C6H6N9Na3O3 (space group P-62c, no. 190) was studied in r2SCAN+rVV10, where its formation energy from the elements equals -0.53 eV per atom.
Fe4Sb12Te (space group Im-3, no. 204) was studied in r²SCAN, where its formation energy from the elements equals 0.10 eV per atom.